DFT results

We ran r²SCAN on a (001)-oriented surface of ZnSc<sub>2</sub>N (space group No. 63) (slab thickness = 8.8 Å) and found that its surface energy is 1.5 J/m².
We ran HSEsol on the (110) surface of BaPdS2 (space group Cmcm) (17.0 Å film) and found that its ionization potential is 4.2 eV.